orthorhombic Ti2PbBaO6 (space group #25) by MACE-MPA-0+D3(BJ) (machine-learned potential) -> volume 12.9 Å³/atom
orthorhombic RhScSi3 (space group #65) by PET-OMAD-S (machine-learned potential) (remark: without LO-TO splitting) -> top optical phonon 480 cm-1
monoclinic Ba5As2(001) surface (space group #15), 8.6 Å thick layer by HSE -> work function 2.35 eV
RaF2 (space group Fm-3m), (311) surface, 9.5 Å film by HISS -> calculated band gap 6.98 eV
rhombohedral In4Sr3O9 (space group #155) by N12 -> calculated band gap 1.88 eV
monoclinic Zn3Pd2Sr2 (space group #12) by HSE -> density of states within about 0.2 eV of the Fermi level 0.364 states/eV per atom
cubic GaCoFeNb (space group #216) by MS2 -> density of states within about 0.4 eV of the Fermi level 0.466 states/eV per atom, spin polarisation near the Fermi level 93.24 %, largest spin moment on one atom 0.862 μB
VB3 (space group C2/m) by GGA-PBEsol -> energy of formation -0.57 eV/atom
orthorhombic GaFe14Ge (space group #65), V_Fe[0] (site 1 of 6), 32-atom supercell, elemental reference states by GGA-PBEsol -> defect formation energy 2.33 eV
SrGe2 (space group Pnma) by r²SCAN -> calculated widest gap near the Fermi level 0.645 eV, calculated gap between filled and empty levels 0.645 eV
Mg2ZnO3 (space group Ama2), neutral O vacancy (site 1 of 3), 24-atom cell, from the pure elements by HSE (remark: doubtful: it includes the strain energy of another functional's geometry) -> defect formation energy 4.89 eV
monoclinic PdCo2Se4 (space group #12) by GGA-PBEsol -> energy of formation -0.33 eV/atom
tetragonal Ti4N5 (space group #87), W_Ti, 1 in every 16 substituted by r²SCAN+SOC -> density of states within about 0.4 eV of the Fermi level 0.258 states/eV per atom
tetragonal CuCaAs (space group #109) by HSE -> calculated band gap 0.00 eV
Al4CuRu, (100) film, around 12 Å in thickness by TM (remark: doubtful) -> density of states within about 0.2 eV of the Fermi level 0.406 states/eV per atom
tetragonal YLaO2Te (space group #107) by rVV10 -> calculated band gap 1.58 eV
hexagonal Ag2BrI (space group #186), sheet, 3 ML by GLLB-SC -> calculated band gap 1.88 eV
tetragonal Ag2KCsF6 (space group #97) by DFT-LDA (remark: doubtful) -> density of states within about 0.4 eV of the Fermi level 0.255 states/eV per atom
orthorhombic Ta2O5 (space group #59), Pt_Ta, 25% Pt-doped by r²SCAN -> lattice constant a 3.877 Å, lattice constant b 12.86 Å, lattice constant c 3.837 Å, mean distance from the doped site to its 6 nearest neighbours 1.965 Å, change in volume per atom -1.084 %
orthorhombic Ga2Rh2Sr(010) surface (space group #70), 10.5 Å thick layer by GGA-PBEsol -> work function 3.97 eV
rhombohedral HfCaO3 (space group #148) by DFT-LDA (remark: doubtful: it includes the strain energy of another functional's geometry) -> energy of formation -3.82 eV/atom; vs experiment: HfCaO3 (Pnma): formation enthalpy = -433 kcal/mol (298 K)
tetragonal Ga3AgAs2Se2 (space group #115), In_Ga (next to 2 As and 2 Se), 1 in every 12 substituted by HSE (remark: doubtful: it includes the strain energy of another functional's geometry) -> substitution energy 0.21 eV
cubic ReRbKBr6 (space group #216) by GGA-PBEsol (remark: not the ground state) -> net moment 0.33 μB/atom
Ru2Co2CuAl5 (space group P4/mmm), (110) surface, 8.4 Å film by MACE-MPA-0 (machine-learned potential) -> surface energy 1.87 J/m2
triclinic Pd2F5 (space group #2), V_F[0] (site 5 of 5), calculated in a cell of 28 atoms by HISS (remark: doubtful: the result may owe much to the strain of another method's geometry) -> density of states within about 0.4 eV of the Fermi level 0.213 states/eV per atom
tetragonal W2VB2 (space group #127), Sn_V, 1 in every 6 substituted by HSE -> density of states within about 0.4 eV of the Fermi level 0.315 states/eV per atom
Al4Te3S3 (space group Cm) by r²SCAN+D4 (remark: doubtful: it includes the strain energy of another functional's geometry) -> energy of mixing from Al2S3 and Al2Te3 in the I41md structure -25.08 meV/atom
MnAu3 (space group Fmmm) by r²SCAN -> density of states within about 0.4 eV of the Fermi level 0.291 states/eV per atom, largest spin moment on one atom 4.415 μB
beta-CuI (space group #164), sheet, 2 ML by DFT-LDA -> electron affinity 3.34 eV; vs experiment: CuI (F-43m): electron affinity = 3 eV
tetragonal Ni2Rh2AsP (space group #99), Rh_As[0], 24-atom supercell, elemental reference states by AM05 (remark: doubtful: it includes the strain energy of another functional's geometry) -> defect formation energy 3.93 eV
monoclinic HgCd4S4Se(010) surface (space group #8), 6.2 Å thick layer by HSE -> ionization energy 6.29 eV
LaNiAu2 (space group Cmcm), (010) surface, 14.6 Å film by HSE -> calculated band gap 0.00 eV